Computed values

We ran r²SCAN on KInCl₃ in R3 and found that its a-axis length is 7.572 Å, its cell parameter along the c axis is 19.15 Å, its D_calc is 2.727 g/cm³, its ⟨d_NN⟩ is 2.708 Å and its mean separation ⟨d⟩ between potassium and its 6 closest neighbors is 3.203 Å.

We ran WC on Cu₂Zn₃ in R3̄m (cell parameters taken from Pd₂Zn₃) and found that its near-Fermi-level density of states (DOS, window half-width ≈ 0.2 eV) is 0.238 states/eV per atom.